Simulation summary

Compound	System	Theory	Mean bond length from Zn to the ligand's O [Å]	Mean bond length from Zn to water [Å]	Number of hydrogen bonds donated to the outer waters	Number of hydrogen bonds accepted from the outer waters
aqueous-phase [Zn(SO3)(H2O)5]	octahedral, singlet, ligand bound by 1 O; ligand, in any protonation state: sulfite	B3LYP-D4/C-PCM with 12 explicit outer waters	2.114	2.150	8	7